First-principles data

Al1 N1 (Fm-3m), -2% uniaxial strain along [110] | HSE12 (remark: doubtful) | average electron effective mass: 0.35 m_0
Cl1 Ge1 H3 (Cmc2_1), at 1 GPa | HSE06+D3 | average electron effective mass: 0.53 m_0
ordered PbS0.75Te0.25 (C2/m), +1.5% uniaxial strain along [100] | DFT (r2SCAN) | average electron effective mass: 0.17 m_0
Br12 Os1 S2 (C2/m) | DFT (r2SCAN) (remark: doubtful) | average electron effective mass: 1.83 m_0